DFT results

## 3C-SiC(001) 2×1 covered by H, reaction SiH2(g) + H* → SiH3* (insertion in a surface bond) at a surface Si atom, 1.52 nm² simulation cell
RPBE//r2SCAN+rVV10 results
remark: not checked against measurements; a structure isn't fully relaxed
binding energy before reaction (negative if bound): -0.54 eV
reaction energy from separated reactants to product: -2.11 eV

## hydroxylated m-HfO2(-111) slab carrying 2.3 terminal OH, 2.3 bridging OH and 2.3 H2O per square nanometre, reaction O-H* + SiCl4 → O-SiCl3* + HCl (first ligand exchange), computational cell spanning 1.31 nm^2
r2SCAN+rVV10 results
remark: other bonds change too
ΔE_ZPE of reaction, separated products minus separated reactants: -0.12 eV

## KTaO3 with the perovskite structure, (111) film, ε_biax = +2%, Cm, pseudocubic axes ordered a ≤ b ≤ c
r2SCAN+rVV10 results
remark: not checked against measurements
lattice constant a: 4.016 Å
b lattice parameter: 4.016 Å
cell length c: 4.021 Å
V/f.u.: 64.79 Å^3
mean interoctahedral B–X–B bond angle: 176.4 °
maximum lattice angle deviation from 90°: 1.3 °

## Y,Cl-codoped polar orthorhombic ZrO2 (Pca2₁) with Y on 6.25% of cation sites and Cl on 3.12% of anion sites, zero pressure, single Zr30Y2O62Cl2 SQS realization, uniform (no nucleation or domain walls) switching through the tetragonal phase
HSE06 on r2SCAN+rVV10 geometries results
remark: not checked against measurements
transition-state energy for polarization switching, relative to the initial polar state: 65.4 meV per formula unit

## unpassivated (110) face of rutile-structured GeO2, ordered monolayer of the sulfonic acid C10H5F17O3S (R-SO3H → RSO3* + H*, R = 1H,1H,2H,2H-perfluorodecyl, H* on a surface anion), Γ = 2.24 molecules nm⁻², 2/cell
r2SCAN+rVV10 on rev-vdW-DF2 geometries results
remark: this kind of calculation missed its lab check; sensitive to the slab's thickness; such changes were mostly too negative
ΔWF upon coating (vacuum-level offset, band bending not included): -0.91 eV

## substitutional gallium on an tantalum site in a-Ir45Ta55, averaged over sites
RPBE on r2SCAN geometries results
remark: not checked against measurements; a learned potential made the glass; some hops end in hardly any well; only 2 sites gave a value; sites were chosen for an easy hop of the host's atom
hopping barrier to a neighbouring vacant Ta site: 0.10 eV

## HfZrO4 (P2_1), Zr-site Er (ErZr), atomically ordered alloy
DFT-r2SCAN results
non-4f unpaired-electron count for net charge +1: 0.0
non-4f unpaired-electron count for net charge 0: 1
non-4f unpaired-electron count for net charge -1: 0.0

## CaF2 (Fm-3m), Y on Ca's site, net spin 1 μB at charge 0 and 0 μB at charge -1, in a metastable form at charge 0
DD-r2SCAN results
remark: one charge is never the lowest (negative U)
acceptor ionization energy (−1/0): 10.91 eV
E_c − ε(−1/0): 1.85 eV

## pre-reactive complex for gas-phase ligand exchange between TiHCl3 and BH3 to form TiH2Cl2 and BH2Cl, singlet state
ωB97X-D3(BJ) results
boron–chlorine distance for the bond that the reaction forms: 3.51 Å
Mayer bond order of the new B–Cl bond made by the reaction: 0.00

## single Ge vacancy in the near-interface region of HfO2 on (001)-oriented Ge, in Ge, d = 7.5 Å from interface 1 (top Ge(001) face/HfO2), site CN = 4 (Ge)
TASK results
remark: one site in one model; includes a wider rearrangement of the stack; a nearby site is lower; a lower state of another sort isn't counted; not converged with the cell's size; the same calculation in HSE06 missed its lab check
effective Hubbard correlation energy U of the defect at charge 0: 0.69 eV

## H3PO4-assisted hydrolysis of the Ge–Ge bond in the germanium cluster model Ge(GeH3)2(OH)-GeH3 in aqueous solution, explicit solvation by 3 extra waters, 1 molar etchant, direct channel, not via an adduct
B3LYP-D4/C-PCM results
remark: this method missed its lab check; ωB97M-V's barriers for Ge and SiGe are far above those from measured etch rates
Gibbs energy change at 25 °C on going from the structure at the foot of the ωB97M-V barrier to the one at its top: 144.4 kJ/mol

## InN (P6_3mc), wurtzite, (0001)[1-100] shear, all other stress components relaxed
DFT-r2SCAN results
shear stress based on instantaneous area at a shear strain γ of 1.4%: 0.71 GPa
shear stress based on instantaneous area at a shear strain γ of 3.5%: 1.76 GPa
shear stress based on instantaneous area at a shear strain γ of 7%: 3.47 GPa
shear stress based on instantaneous area at a shear strain γ of 10.5%: 5.05 GPa
shear stress based on instantaneous area at a shear strain γ of 14%: 6.46 GPa
shear stress based on instantaneous area at a shear strain γ of 17.5%: 7.69 GPa